Within PBEsol, tungsten digermanide (space group #139) is found to have a ΔEf of -0.03 eV per atom.
In₂CoNiSn₂ (space group #160) was studied in RPA@r2SCAN, where its ΔEf equals -0.11 eV per atom.
Within WC, Ta₂Ti₂Cu₃ (space group #156) (remark: doubtful: it includes the strain energy of another functional's geometry) is found to have a ΔEf of -0.03 eV per atom.
InGa₂AlP₄ (space group #82) was studied in PET-OMat-S (machine-learned potential), where its ΔEf equals -0.42 eV per atom.
Within r2SCAN, tin antimonide (space group #53) is found to have a ΔEf of 0.15 eV per atom.
C5H8NO3PTe (space group P21/c) was studied in rVV10, where its ΔEf equals -0.52 eV per atom.
Within PBEsol, NbRu₄Al₃ (space group #65) is found to have a ΔEf of -0.64 eV per atom.
MgYAu₂ (space group #123) was studied in PET-OMAD-S (machine-learned potential), where its ΔEf equals -0.73 eV per atom.
Within GAM, Ga₂AlAs₂Sb (space group #156) is found to have a ΔEf of -0.05 eV per atom.
Fe₂Au₅Si (space group #55) was studied in MACE-MPA-0 (machine-learned potential) (remark: not the ground state; doubtful: it relaxed to a cell whose proportions differ from the given one's by over 8%), where its ΔEf equals 0.21 eV per atom.
Cu3InO6 (space group Cmmm) was studied in PBEsol (remark: doubtful), where its ΔEf equals -0.77 eV per atom.
Within LDA, Pb₂ZrO₂Se₂ (space group #139) is found to have a ΔEf of -1.75 eV per atom.
Within r2SCAN+rVV10, C₂₀H₈F₂Mn₂O₈S₂ (space group #2) is found to have a ΔEf of -0.47 eV per atom.
Within HSE06, Zr₁₂Cu₃Ni (space group #139) is found to have a ΔEf of -0.08 eV per atom.
Within LDA, Sc₈SnPb₃N₂ (space group #38) (remark: doubtful: it includes the strain energy of another functional's geometry) is found to have a ΔEf of -1.17 eV per atom.
Within PBEsol, CoFe2Si (space group Fm-3m) is found to have a ΔEf of -0.30 eV per atom.
Within r2SCAN, CuAgCdPbSe2Te2 (space group P1) is found to have a ΔEf of -0.30 eV per atom.
Within r2SCAN, SrTiV₂O₈ (space group #12) is found to have a ΔEf of -2.99 eV per atom.
Within PBEsol, ScHfP₂ (space group #166) is found to have a ΔEf of -1.47 eV per atom.
Ti3Cu2AgS8 (space group R-3m) was studied in PBEsol, where its ΔEf equals -0.94 eV per atom.
Zr3Sn (space group I-4) was studied in r2SCAN, where its ΔEf equals -0.39 eV per atom.
Within r2SCAN, LiPd₂Zn (space group #225) is found to have a ΔEf of -0.59 eV per atom.
WFeCo₄Al₂ (space group #166) was studied in PBEsol, where its ΔEf equals -0.26 eV per atom.
BiAsTe₃ (space group #12) was studied in PET-OMAD-S+D3(BJ) (machine-learned potential), where its ΔEf equals -0.09 eV per atom.